cubic BaMgZnAl (F-43m, #216), at a pressure of 1.5 GPa; PBEsol (remark: without LO-TO splitting); highest-frequency Γ mode without LO–TO splitting: 207 cm^-1
TlNaCdO2 (C2/m); MACE-MPA-0 (machine-learned potential) (remark: without LO-TO splitting); highest-frequency Γ mode without LO–TO splitting: 467 cm^-1
tetragonal ZnSc2GeN4 (I-4, #82); HSE06 (remark: without LO-TO splitting); highest-frequency Γ mode without LO–TO splitting: 715 cm^-1
cubic Ni (Pm-3n, #223); PET-OMat-S (machine-learned potential) (remark: without LO-TO splitting); highest-frequency Γ mode without LO–TO splitting: 401 cm^-1
orthorhombic Ba6SiGeO2 (Imm2, #44), at a pressure of 2 GPa; SevenNet-l3i5 (machine-learned potential) (remark: without LO-TO splitting); highest-frequency Γ mode without LO–TO splitting: 246 cm^-1
rhombohedral WB2 (R-3m, #166); PBEsol (remark: without LO-TO splitting); highest-frequency Γ mode without LO–TO splitting: 923 cm^-1
cubic Sc2CuPd (Fm-3m, #225); r2SCAN (remark: without LO-TO splitting); highest-frequency Γ mode without LO–TO splitting: 243 cm^-1
PbSbO2F (P21/m); PBEsol (remark: without LO-TO splitting); highest-frequency Γ mode without LO–TO splitting: 597 cm^-1
tetragonal ZrTi3Zn4 (P4mm, #99); PBEsol (remark: without LO-TO splitting); highest-frequency Γ mode without LO–TO splitting: 258 cm^-1
cubic RhAuCu4 (F-43m, #216); HSE06 (remark: without LO-TO splitting); highest-frequency Γ mode without LO–TO splitting: 357 cm^-1
Ba2RhPd (R3m), +1.5% uniaxial strain along [1-100]; r2SCAN (remark: without LO-TO splitting); highest-frequency Γ mode without LO–TO splitting: 205 cm^-1
cubic Cs2NaTlF6 (Fm-3m, #225); SevenNet-0 (machine-learned potential) (remark: without LO-TO splitting); highest-frequency Γ mode without LO–TO splitting: 421 cm^-1
cubic ScCu4In (F-43m, #216), uniaxial [001] strain of +1.6%; PET-OMat-S (machine-learned potential) (remark: without LO-TO splitting); highest-frequency Γ mode without LO–TO splitting: 292 cm^-1
hexagonal KIF2 (P6_3/mmc, #194); HSE06 (remark: without LO-TO splitting); highest-frequency Γ mode without LO–TO splitting: 476 cm^-1
rhombohedral In3GaSe3S (R3m, #160); r²SCAN+D3(BJ) (remark: without LO-TO splitting); highest-frequency Γ mode without LO–TO splitting: 278 cm^-1
hexagonal MgB2, [1-100]–[11-20] shear strain: +1.5%; HSE06 (remark: without LO-TO splitting); highest-frequency Γ mode without LO–TO splitting: 734 cm^-1
tetragonal BaSr2In (I4/mmm, #139); HISS (remark: without LO-TO splitting); highest-frequency Γ mode without LO–TO splitting: 104 cm^-1
Cu2CdPbS4 (I-42m), on the lattice of Cu2CdGeS4; r2SCAN (remark: without LO-TO splitting); highest-frequency Γ mode without LO–TO splitting: 357 cm^-1
orthorhombic FrLiS (Cmcm, #63); r2SCAN (remark: without LO-TO splitting); highest-frequency Γ mode without LO–TO splitting: 676 cm^-1
orthorhombic Ge5Sn (Imm2, #44); PBEsol (remark: without LO-TO splitting); highest-frequency Γ mode without LO–TO splitting: 277 cm^-1
rhombohedral NiCoO2 (R-3m, #166), biaxially strained by +1.2% in the (0001) plane; HSE06 (remark: without LO-TO splitting); highest-frequency Γ mode without LO–TO splitting: 780 cm^-1
orthorhombic Ga3AlPAs3 (Amm2, #38), +1.5% biaxial strain parallel to (001), zero out-of-plane strain; PBEsol (remark: without LO-TO splitting); highest-frequency Γ mode without LO–TO splitting: 361 cm^-1
trigonal SnGe7C4 (P3m1, #156), uniaxial [11-20] strain of +1%; r2SCAN (remark: without LO-TO splitting); highest-frequency Γ mode without LO–TO splitting: 671 cm^-1
MgPb3S4 (C2/m); r2SCAN (remark: without LO-TO splitting); highest-frequency Γ mode without LO–TO splitting: 261 cm^-1
tetragonal Ti4Cr (I4/m, #87); PBEsol (remark: without LO-TO splitting); highest-frequency Γ mode without LO–TO splitting: 268 cm^-1
trigonal PdAuIn2 (P-3m1, #164), biaxially strained by -3% in the (0001) plane; PBEsol (remark: without LO-TO splitting); highest-frequency Γ mode without LO–TO splitting: 173 cm^-1
orthorhombic CuGe2P3 (Imm2, #44); r2SCAN (remark: without LO-TO splitting); highest-frequency Γ mode without LO–TO splitting: 404 cm^-1
monoclinic Zr6Al2GaC3 (C2/m, #12), -3% biaxial strain parallel to (001), zero out-of-plane strain; PBEsol (remark: without LO-TO splitting); highest-frequency Γ mode without LO–TO splitting: 636 cm^-1
hcp Ag (P63/mmc), -1% biaxial strain in the (11-20) plane; HSE06 (remark: without LO-TO splitting); highest-frequency Γ mode without LO–TO splitting: 168 cm^-1
MoRu3Si2 (P4/mmm); HSE12s (remark: without LO-TO splitting); highest-frequency Γ mode without LO–TO splitting: 430 cm^-1
tetragonal LiSr2AuO4 (P4/mmm, #123); SevenNet-0 (machine-learned potential) (remark: without LO-TO splitting); highest-frequency Γ mode without LO–TO splitting: 591 cm^-1
tetragonal In2Te5 (I4/m, #87); HSE12s (remark: without LO-TO splitting); highest-frequency Γ mode without LO–TO splitting: 196 cm^-1